Calculated properties

r²SCAN+rVV10 run on vacuum-separated ZrO2 (100) slab containing 6 cation planes and constructed from the antipolar orthorhombic structure (space group Pbca), Miller indices referred to a 10.1 × 5.3 × 5.1 Å cell, under -3% biaxial strain, clean surfaces (remark: not checked against measurements; it may have no barrier to the lower form; only metastable) finished: size of the in-plane polar shift between the cation and anion sublattices in the middle of the film = 0.216 Å, magnitude of the relative cation–anion displacement along the surface normal in the middle of the slab = 0.005 Å